First-principles data

| compound | system | theory | remark | result |
|---|---|---|---|---|
| amorphous In-Ga oxide (In:Ga = 1:5) | O atom (bonded to 2 In and 1 Ga; 3.95 Å from the defect) at an O vacancy (charge 0; the missing O was bonded to 1 In and 2 Ga; nearest metals Ga at 1.4 Å, In at 1.7 Å, Ga at 2.6 Å, Ga at 3.5 Å and Ga at 3.5 Å) | r²SCAN | such values missed their lab check; a learned potential made the glass; includes a lasting rearrangement of the glass | ¹⁷O quadrupole coupling constant (C_Q) 5.25 MHz; quadrupole asymmetry parameter η 0.31 |
| amorphous As2Se3 | one H2O molecule | transition-state theory on r2SCAN+rVV10 | not checked against measurements; a learned potential made the glass; uncertain by an order of magnitude or more; a real film may be far more permeable; in some cells one of the path's saddles is unconfirmed, so the barrier may be too low, or a lower path may be missing | log10 P (P in mol m⁻¹ s⁻¹ Pa⁻¹, dilute gas, 200 °C, median of 5 cells) -18.9; log10 P (P in mol m⁻¹ s⁻¹ Pa⁻¹, dilute gas, 400 °C, median of 5 cells) -17.8 |